compound, symmetry, case, method, remark, result
gas-phase reaction BMe2(CF3) → BMe2 + CF3, -, -, a collision-limit estimate on ωB97M-V//PBE0-D3(BJ), not checked against measurements, "upper-bound log10 k(p→∞) at 200 °C, with k in s⁻¹ -30.9; upper-bound log10 k(p→∞) at 300 °C, with k in s⁻¹ -22.2; upper-bound log10 k(p→∞) at 400 °C, with k in s⁻¹ -16.1"
alpha-Al2O3, R-3c, "Pd_{Al}, μ_tot(q = -1) = 2 μB, μ_tot(q = -2) = 1 μB", DD-r2SCAN, such values missed their lab check, "E_rel (q = -1, from the q = -2 geometry) 1.60 eV; HR factor, q = -1, starting at the q = -2 geometry 35; effective mode energy in charge state -1, one-dimensional -1/-2 configuration coordinate 38 meV; E_rel (q = -2, from the q = -1 geometry) 1.59 eV; HR factor, q = -2, starting at the q = -1 geometry 38; effective mode energy in charge state -2, one-dimensional -1/-2 configuration coordinate 35 meV"
the reaction Mo(CH3)* → Mo* + CH3* on Mo(321), -, -, rev-vdW-DF2, "this method missed its lab check; no saddle, as the path falls straight to the products", "maximum energy along the proposed reaction path, relative to the adsorbed reactant 0.06 eV"
non-crystalline Si4O5N2, -, "one triplet O2 molecule, guest stationary in the most stable position of one cell, its centre 2.69 Å from the nearest atom of the empty glass, nearest guest–host pair O–O at 2.77 Å", r2SCAN+rVV10, a learned potential made the glass; the search can miss sites where the gas takes an electron or reacts, Bader charge q_mol of the molecule -0.02 e; molecular spin moment ratio μ_mol/μ_free 0.99; separation of the bonded atoms in the molecule 1.224 angstrom; largest shift in position of a host atom 0.08 angstrom; strain energy of the glass network 0.02 eV
Ta_Li at the 180° (11-20) DW in R3c-LiTaO3, -, "for the Y wall, with a charge-+4 defect at (0.25, 0.25, 0.25) in rhombohedral coordinates of the non-polar parent and a wall defect density of 1 per 81 Å²", r2SCAN+rVV10, not checked against measurements, E_b of the pristine domain wall (same wall area) 0.130 eV
intermetallic AuGa, Pnma, "structure optimized with r2SCAN, axes chosen so that c > a > b", HSE, -, average carrier speed at the Fermi level 12.3 ×10⁵ m/s
CuAl, C2/m, "jump of one host Cu atom into a neighboring Cu vacancy, 2.54 Å jump with fractional vector 0.11, 0, -0.23, from the 2a Cu site to the 4i Cu site whose nearest neighbor is Al at 2.49 Å, cell with β = 125°", PBEsol + a wind-force scattering model, the same calculation in r2SCAN missed its lab check, "electromigration wind-force coefficient K, Z*_wind × ρ, with j parallel to the jump vector (negative = force in the direction of electron flow) -109 μΩ·cm"
α-quartz SiO2, -, "C_{O}–Hf_{Si} center, charge +1, C1 symmetry, local vibrational mode: the only one, mainly a stretch of O-C", r²SCAN, "its lab check passed, but had no case like this", harmonic vibrational frequency 1312 cm⁻¹; vibrational frequency in the harmonic approximation with the defect's C labelled as ¹³C rather than ¹²C 1283 cm⁻¹; harmonic LVM frequency with one ¹⁶O located 1.37 Å from the defect C replaced by ¹⁸O 1290 cm⁻¹
AgCl(100), -, "reaction Ag(CH3)* → Ag vacancy + Ag(CH3)(g) at a top Ag atom (originally bonded to 4 Cl), 1.81 nm² cell", r2SCAN+rVV10, "not checked against measurements; includes a rearrangement of the surface; the whole slab distorted, so it may not be the real surface", energy change on desorption of the etch product 2.54 eV
amorphous In-Ga-Zn-O (In:Ga:Zn = 2:1:2), -, "O atom (bonded to 4 In; 3.43 Å from the defect) at an O vacancy holding two H (charge 0; as two H on metals; the missing O was bonded to 2 In, 1 Ga and 1 Zn; nearest metals Zn at 1.9 Å, In at 2.2 Å, Ga at 2.3 Å, In at 2.6 Å and Zn at 3.1 Å)", r²SCAN, such values missed their lab check; a learned potential made the glass; includes a lasting rearrangement of the glass, ¹⁷O quadrupolar coupling constant C_Q -0.87 MHz; quadrupolar asymmetry parameter η_Q 0.27
splitting of BHOC(CH3)(CHC(CH3)(O))* on Ru(10-11) into co-product adsorbates acetylacetonate (acac*) and BH*, -, acac: acetylacetonate, RPBE//rev-vdW-DF2, "a lower path, on which other bonds change too, may exist; the barrier may be too low, as DFT didn't follow the whole path", activation barrier relative to the adsorbed reactant 1.06 eV
amorphous In-Ga-Zn oxide (In:Ga:Zn = 1:1:4), -, "O atom (bonded to 1 In and 2 Zn; 3.24 Å from the defect) at an O vacancy (charge +2; the missing O was bonded to 1 In, 1 Ga and 1 Zn; nearest metals In at 2.2 Å, Zn at 2.3 Å, Ga at 2.8 Å, Zn at 3.1 Å and Zn at 3.4 Å)", HSE06 on r2SCAN geometries, such values missed their lab check; a learned potential made the glass, ¹⁷O quadrupolar coupling constant C_Q 4.54 MHz
(001)-oriented monoclinic HfO2 on amorphous SiO2, -, Si atom (bonded to 4 O at 1.61 to 1.68 Å; 3.3 Å from the defect's centre; 0.6 Å into the amorphous SiO2 from the interface) at an O vacancy with added 2 H (charge +4; 0.9 Å into the amorphous SiO2 from the interface) in a stack, HSE06 ΔSCF, atoms' shifts narrowly missed their lab check; one small model of the interface; includes a wider rearrangement of the stack; atoms move off their sites; the passivant doesn't stay bonded at the defect; the defect has rebonded away from its first site; the frozen core made Si's shifts 12% too large in test molecules, Si 2p binding energy shift relative to the average inside the defect-free amorphous SiO2 0.39 eV
4H-SiC, -, "V_{Si}–H_{i} center, 4H polytype, charge -1, C3v symmetry, local vibrational mode: the 3rd highest of 3, mostly of atoms other than the defect's H, in a phonon gap", HSE06 at r2SCAN's lattice, "its lab check passed, but had no case like this; the ground state's spin is unsure", harmonic vibrational frequency 660 cm⁻¹
interstitial Cr inside the layer in free-standing monolayer 2H-WS2, -, -, HSE, the same atoms are lower as another defect; not checked against measurements, binding energy of the free neutral atom to the sheet (positive if bound) -2.55 eV
gaseous V(O)Me2, -, name: dimethyloxovanadium, ωB97X-D3(BJ), -, distance between V and O 1.558 angstrom; centre-to-ligand V–C distance 2.030 angstrom; C–V–C angle 112 °; C–V–O valence angle 111 °
Co + As system (two neutral atoms in free space), -, "CM-frame energies, classical scattering off the repulsive wall of the lowest electronic state found", scalar-relativistic CCSD(T), "not checked against measurements; less sure, as one determinant describes the pair poorly", elastic momentum-transfer cross section Q_m at 100 eV 3.59 Å²
gaseous GeCl3(O2CH), -, -, PBE0-D3(BJ), -, "dipole moment 1.42 D; highest occupied molecular orbital eigenvalue, ε_HOMO -8.95 eV; computed frontier orbital energy gap 6.76 eV; zero-point vibrational energy 74.5 kJ mol⁻¹; standard molar entropy at 298 K 404 J/(mol K); calculated harmonic wavenumber of the strongest IR absorption band 1190 cm⁻¹"
Si(100)-(2×1)-H phase with all dimers doubly occupied as H–Si–Si–H, -, "band of the bend of CH bonded to two C and Ru (mixed with the C-C stretch of CH bonded to two C and Ru; skeletal bend at CH bonded to two C and Ru; the highest in wavenumber of 6 such; 2 modes per cell) at the reacting site after the step Si-H* + RuCp2 → Si-Ru(C5H5)* + CpH, cell area 1.2 nm²", r2SCAN+rVV10, the product may have lower forms, participation of the named motion in the band 47 %
short-circuited TiB2(0001)/AlN(0001)/TiB2(0001) capacitor with a wurtzite film and Ti-terminated electrodes, -, "8-cation-layer film, TiB2 electrodes (AlB2 structure) strained to the film's lattice, monodomain, sharp interfaces", RPBE on r2SCAN+rVV10 geometries, the same calculation in HSE06 missed its lab check, electron injection barrier at the electrode from which the polarization points away 0.45 eV; electron SBH at the interface on the head side of the polarization vector 2.31 eV; p-type Schottky barrier with polarisation pointing away from the interface 3.94 eV; Φ_p (P pointing toward the interface) 2.08 eV
wurtzite AlN containing 25 at.% scandium relative to total cations, -, "(0001) film, +3% epitaxial strain, one Al36Sc12N48 SQS supercell", r2SCAN+rVV10, -, "average Z*_Born(Al) for directions perpendicular to c 2.62 e; Z*_33(Al), mean, with axis 3 along c 2.81 e; average Z*_Born(Sc) for directions perpendicular to c 2.95 e; Z*_33(Sc), mean, with axis 3 along c 3.37 e; average Z*_Born(N) for directions perpendicular to c -2.70 e; Z*_33(N), mean, with axis 3 along c -2.95 e"
InGaZnO4 quenched into the amorphous state at 3 K ps⁻¹, -, "O atom (neighbours Ga at 1.85 Å (which has 4 O), Ga at 1.96 Å (4 O), In at 2.17 Å (6 O); 2.79 Å from the defect) at an O vacancy (charge +1; the missing O was bonded to 1 Ga and 2 Zn; nearest metals Ga at 1.5 Å, Zn at 2.0 Å, Zn at 2.0 Å, Ga at 2.9 Å and Ga at 3.0 Å)", HSE06 on r2SCAN geometries, not checked against measurements; a learned potential made the glass; this form is never the stable one in HSE06, Fermi contact coupling A_iso of ¹⁷O -35.2 MHz; smallest-magnitude ¹⁷O A-tensor principal component -25.3 MHz; ¹⁷O hyperfine coupling A_yy (intermediate-magnitude principal value) -25.4 MHz; largest-magnitude principal value of the ¹⁷O hyperfine tensor -55.0 MHz
"fcc Cu(111) with a N coverage of 5.6 atoms/nm², randomly deposited and annealed", -, "2-sample average, 89 Å² lateral cell", LAK + Boltzmann transport, the same calculation in r2SCAN missed its lab check; some of the deposited atoms didn't stay, 1 - p (0 for a specular surface) 0.862; dρ/d(1/t) per surface in the thick-film limit 10.12 μΩ cm nm
the reaction CNH* → NH* + C* on Rh(111) precovered with 4.0 C per nm², -, 1.01 nm² cell, rev-vdW-DF2, "this method missed its lab check on clean surfaces' barriers; the layer rearranges into a higher form than its reference, and a lower one may exist; the barrier may be too high, as the path starts above the reactants' lowest state", activation barrier for the back reaction starting from separately adsorbed products 1.57 eV